DFT results

When an In atom (bonded to 5 O and 1 H; to 6 O without the defect; 2.00 Å from the defect) at an O vacancy with one H 2.6 Å away (charge -1; as H on metal; the missing O was bonded to 3 In and 1 Ga; the metals nearest to the vacant site are In at 1.7 Å, Ga at 2.2 Å, In at 2.2 Å, Ga at 2.5 Å and Ga at 3.5 Å) in amorphous indium-gallium oxide (2:1 In:Ga) is calculated with r2SCAN meta-GGA (remark: such values missed their lab check, which had only other elements; a learned potential made the glass; metals trap two of the electrons, and in HSE06 such forms are almost never as stable as charge +1), the quadrupole coupling C_Q of ¹¹⁵In is 259 MHz and the field-gradient asymmetry η is 0.22.
We ran HSE06 hybrid DFT on Zr on Ga's site next to a vacancy of Ga in β-Ga2O3 [C2/m] (on the Ga site with 4 O neighbours at a mean 1.84 Å and the Ga site with 4 O neighbours at a mean 1.84 Å, net spin 2 μB at charge +2 and 1 μB at charge +1) (remark: the same atoms are lower as another defect; one charge is never the lowest (negative U); the pair isn't bound at some charges; the carrier changes its orbital on the way; one vibration describes it poorly; such barriers missed their lab check, and real ones can be far lower) and found that its Marcus capture barrier (electron capture at charge +2) is 0.12 eV.